Calculated properties

With the study of a magnetic slab (r2SCAN), we obtain for K2NiF4-type Ba₂O₄Ru (face: (0 0 1)) an increase in the most magnetic element's local moment at the surface of 0.01 μ_B.